Simulation summary

[DFT-PBE] PbS₂Sn [Pmm2, orthorhombic]: lowest optical phonon at the zone centre (negative if imaginary) = -92.28 cm⁻¹
[DFT-PBE] AsIn, under biaxial strain of -2.4% in the (001) plane: lowest optical phonon at the zone centre (negative if imaginary) = 204.2 cm⁻¹
[DFT-PBEsol] hexagonal close-packed Ge: lowest optical phonon at the zone centre (negative if imaginary) = 18.35 cm⁻¹
[GFN1-xTB (tight binding)] fluorite-type NiSi₂, under uniaxial strain of -1% in the [110] direction: lowest optical phonon at the zone centre (negative if imaginary) = 140.8 cm⁻¹
[rigid-ion Morse (force field)] Cu2MgSiO4 [P-3m1]: lowest optical phonon at the zone centre (negative if imaginary) = -178.8 cm⁻¹
[DFT (r2SCAN)] cubic perovskite I₃KSn, pressure: 8 GPa (remark: doubtful: the k-mesh, or the interpolation on it, may be too coarse): lowest optical phonon at the zone centre (negative if imaginary) = -35.69 cm⁻¹
[SevenNet-0 (machine-learned potential)] GeSi [Imm2, orthorhombic]: lowest optical phonon at the zone centre (negative if imaginary) = 69.97 cm⁻¹
[PET-OMAD-S (machine-learned potential)] InGaPAs [P3m1], +2.25% uniaxial strain along [0001], other dimensions held: lowest optical phonon at the zone centre (negative if imaginary) = 53.01 cm⁻¹
[PET-MAD-S 1.6 (machine-learned potential)] NbSi₂Ti [Pmmm, orthorhombic]: lowest optical phonon at the zone centre (negative if imaginary) = -113.3 cm⁻¹
[DFT-PBE] HgPbS₂ [R3̄m, rhombohedral]: lowest optical phonon at the zone centre (negative if imaginary) = 26.69 cm⁻¹
[PET-OMat-S (machine-learned potential)] Co2OS [P-6m2], at 5 GPa: lowest optical phonon at the zone centre (negative if imaginary) = 127.8 cm⁻¹
[MACE-MPA-0 (machine-learned potential)] Lu2RuCoC2 [Pmmm]: lowest optical phonon at the zone centre (negative if imaginary) = 69.69 cm⁻¹